Mo(CO)2 on the (110) surface of molybdenum precovered with 11.4 oxygen atoms per nm², 1.75 nm² cell by rev-vdW-DF2 (remark: the layer has a lower arrangement that the search missed) → d_min(Mo_ads-Mo_surf) 2.57 Å, shortest C-Mo distance (adsorbate C, surface Mo) 2.55 Å, shortest O-Mo distance (adsorbate O, surface Mo) 2.35 Å, longest intra-adsorbate Mo-C bond length 2.02 Å, longest intra-adsorbate C-O bond length 1.22 Å